Simulation summary

manganese germanium diarsenide (MnGeAs₂) (space group I4̄2d, tetragonal) by optB88-vdW -> enthalpy of formation 0.01 eV/atom
cubic hafnium(IV) nitride (space group I4̄3d, cubic) by PBEsol -> enthalpy of formation -1.71 eV/atom